HfTi3Nb (space group P-1)
functional: r²SCAN
N(E$_{F}$): 1.16 per eV per atom

Sr2GeSe4 (space group Ama2)
functional: r2SCAN+rVV10
electron effective mass along c: 0.40 m0
effective electron mass in the a direction: 0.46 m0
m$_{e}$*[010]: 0.61 m0

TaW$_{3}$ (space group Cmmm)
functional: r²SCAN
imaginary dielectric function ε$_{2}$ (interband only) at 0.5 eV: 58
imaginary dielectric function ε$_{2}$ (interband only) at 0.75 eV: 36
imaginary dielectric function ε$_{2}$ (interband only) at 1 eV: 35
imaginary dielectric function ε$_{2}$ (interband only) at 1.25 eV: 34
imaginary dielectric function ε$_{2}$ (interband only) at 1.5 eV: 31
imaginary dielectric function ε$_{2}$ (interband only) at 2 eV: 24

RhTeS2 (space group R-3m)
functional: r²SCAN
⟨V$_{Bader}$⟩(Rh): 14.2 Å^3
⟨V$_{Bader}$⟩(Te): 30.7 Å^3
⟨V$_{Bader}$⟩(S): 19.9 Å^3